Computed values

ωB97M-V//ωB97X-D3(BJ) predicts that the gas-phase dissociation AsHMe⁺ → AsMe⁺ + H (remark: not checked against measurements) has a 0 K dissociation energy of 2.93 eV. r2SCAN predicts that an In atom (neighbours O at 2.02, 2.08, 2.16 and 2.18 Å; H at 1.85 Å; nearest metal In at 3.17 Å; 1.85 Å from the defect) at an O vacancy holding one H (charge -1; as H on metal; the missing O was bonded to 3 In; nearest metals In at 1.5 Å, In at 2.1 Å, In at 2.4 Å, Zn at 2.4 Å and In at 3.6 Å) in amorphous In-Zn oxide (In:Zn = 2:1) (remark: not checked against measurements; a learned potential made the glass; it may ionize in a larger cell; metals trap two of the electrons, and in HSE06 such forms are almost never as stable as charge +1; includes a lasting rearrangement of the glass; without the cell's charged background, about 0.2 eV higher per unit of positive charge; with the core hole its sign may differ) has an initial-state chemical shift of the In 1s binding energy from its mean in the defect-free film of 0.01 eV and an initial-state indium 1s core-electron binding energy minus that of the same atom without the defect of 0.15 eV. transition-state theory on optB88-vdW//r2SCAN+rVV10 predicts that the reaction Ru(chd)(CO)3 → C9H7O3Ru* + H* (by C-H scission, on the surface's metal atoms; Ru(chd)(CO)3 = tricarbonyl(1,3-cyclohexadiene)ruthenium) at a full inhibitor layer of butanal (bound by butanal → C4H7O* + ½ H2; 5.6 per nm²), less one molecule per cell, on bare TiN(100) slab (A = 1.78 nm², P = 10 Pa) (remark: not checked against measurements; a product has no bond to the surface, and might desorb; assumes that the H is carried off; its electronic state is in doubt; with estimated vibrations) has a log10 of the net rate per site in s⁻¹ at 150 °C, ignoring competing reactions of -18.1, a log10 of the net rate per site in s⁻¹ at 250 °C, ignoring competing reactions of -15.0 and a log10 of the net rate per site in s⁻¹ at 350 °C, ignoring competing reactions of -12.9. r2SCAN+rVV10 predicts that the reaction B2H6 → B2H5* + H* on bare Si(100), with buckled dimers (p(2×2)) (1.18 nm² cell) (remark: this method missed its lab check on barriers; a lower path may exist; other bonds change too) has an activation energy E_a referenced to the adsorbed state of 0.04 eV, a ΔE‡ relative to the separated reactants of -0.38 eV and a largest step barrier relative to a minimum on the path of 0.54 eV. r2SCAN molecular dynamics predicts that one impact of a neutral 5 eV Ar atom on graphite(0001) slab (incidence angle 60° from the surface normal, impact parameters 1.38 and 1.31 Å to two top-layer C atoms, slab at 0 K) (remark: the total energy wasn't well conserved; the error in the total energy is over a tenth of the energy lost; one trajectory, not a mean) has a final E_k(remaining atoms) at t = 250 fs of 1.06 eV, a net potential energy gained by the end of the 250 fs simulation of 0.03 eV and a final energy loss to the surrounding solid through damping after 250 fs of 0.37 eV. r2SCAN+rVV10 predicts that sphalerite-structure Ga0.75Sc0.25N:B (8.33 at.% of cations) (0 GPa, Ga32Sc12B4N48 quasirandom supercell, single configuration) (remark: not checked against measurements) has a ΔE relative to wurtzite of 48.4 meV per formula unit. ωB97M-V/SMD//B3LYP-D4 gives the fourth transition state in the aqueous cleavage of the Si-O bond of Si(OSiH3)2F-OSiH3 (a cluster model of SiO2) by F⁻ (3 further explicit waters, etchant at 1 mol/L, associative path; at this point: Si-O breaks) a Wiberg index of the scissile Si–O bond to the leaving group of 0.19, an IAO charge on the central Si atom of 1.90 e and a leaving-oxygen IAO charge of -0.86 e. ωB97M-V//ωB97X-D3(BJ) gives TeOCl⁺ → O⁺ + TeCl in the gas phase (remark: not checked against measurements) a 0 K dissociation energy of 8.04 eV.